We ran DFT (r2SCAN) on Li on Ga's site next to interstitial H in wurtzite GaN (space group P63mc) (charge -1, C3v symmetry, local vibrational mode: the 3rd highest of 6, mostly of atoms other than the defect's H and Li, in a phonon gap) (remark: its lab check passed, but had no case like this) and found that its harmonic wavenumber is 509 cm-1.